{"compound": "single interstitial Ca atom in a-Zr2Al2O7", "system": "defect charge +2, energetically preferred site of each cell, arithmetic mean over cells", "method": "r²SCAN", "remark": "this method missed its lab check; a learned potential made the glass", "d_min(Ca–X), X = any neighbouring atom [Å]": 2.20}